Simulation summary

compound & symmetry & method & remark & formation energy referenced to the P$\bar{4}$3m phases of Au$_{3}$VSe$_{4}$ and Ag$_{3}$VSe$_{4}$ [meV atom⁻¹] \\
\hline
AgAu2VSe4 & P-42m & TPSSh & doubtful: it includes the strain energy of another functional's geometry & -1.897 \\